crystal	space group	system	expt.	method	formation energy from the elements [eV per atom]
Ca₄(CN₂)N₂	No. 62	-	-	hybrid DFT (HSE06)	-0.79
InGa₂AsSe₃	No. 25	-	-	r²SCAN+rVV10	-0.57
Co₂GaGe	No. 31	-	-	DFT (r2SCAN)	-0.02
Ni₂CuAl₃	No. 164	-	-	DFT (r2SCAN)	-0.54
La₃BiO₄Se₃	No. 38	-	-	DFT (r2SCAN)	-2.56
Zr3Si21N32	P-6	-	-	DFT (r2SCAN)	-1.28
Nb₅Ni₆Sn₆	No. 8	-	-	DFT (r2SCAN)	-0.29
Li₆Nb₅SbF₃₆	No. 143	-	-	r²SCAN+rVV10	-3.27
ZnAlON	No. 156	-	-	DFT (r2SCAN)	-1.69
2H-MoS2	P63/mmc	-	formation enthalpy = -276.1 kJ/mol (molybdenite, C7, 298.15 K)	vdW-DF-cx	-0.97
potassium bismuthate	No. 182	-	-	r²SCAN+rVV10	-1.33
Si₄O₅(BO₃)₂	No. 1	-	-	r²SCAN+rVV10	-2.87
NaTa₁₁B₄Bi₂	No. 119	-	-	DFT (r2SCAN)	-0.39
CH₃NH₃InGe₂Cl₆	No. 1	-	-	r²SCAN+rVV10	-0.72
germanium disulphide	No. 122	-	GeS2 (phase not stated): formation enthalpy = -125.4 kJ/mol (298 K)	hybrid DFT (HSE06)	-0.39
defect chalcopyrite zinc indium telluride	-	-	-	hybrid DFT (HSE06)	-0.51
Li2TlZn4AlS8	P-42m	-	-	r²SCAN+rVV10	-1.03
ScSbO₃	No. 148	-	-	DFT (r2SCAN)	-2.60
zirconium(IV) selenide	No. 141	-	-	hybrid DFT (HSE06)	-1.39
KMo2O4	C2/c	-	-	DFT (r2SCAN)	-2.07
Mg₃Ag₅	No. 51	no spin	-	DFT (r2SCAN)	-0.16
SbSeS₅	No. 1	-	-	r²SCAN+rVV10	-0.01
rubidium niobate	No. 99	-	-	DFT (r2SCAN)	-2.71
Ba₂Cu₃Si	No. 191	-	-	DFT (r2SCAN)	-0.11